At the PBE level, TaCl3 (space group C2/m) shows an E_f of -1.21 eV per atom. Measurements on TaCl3 (phase not stated) find a formation enthalpy of -581.6 kJ/mol (298 K).